DFT results

## S substituting for Al at the coincidence interface of IrAl(110) with Ta-terminated WC-type TaN(0001), most stable site, one solute atom per 1.14 nm², matched at 9:16 surface cells, rotated by 5.9°, TaN strained by -0.4% and -4.2%
r2SCAN results
remark: an idealized interface, with no sites tried inside the TaN
shortest S-Ir distance from the solute: 2.28 Å
shortest S-Ta distance from the solute: 2.33 Å
shortest S-Al distance from the solute: 2.83 Å
Voronoi volume of the S solute: 15.3 Å³

## S at the Σ11 (113)[1-10] symmetric tilt grain boundary in fcc Ir, most stable site, one solute atom per 0.86 nm²
r2SCAN results
shortest S-Ir distance from the solute: 2.31 Å
Bader charge of the S solute: -0.24 e
Voronoi volume of the S solute: 14.8 Å³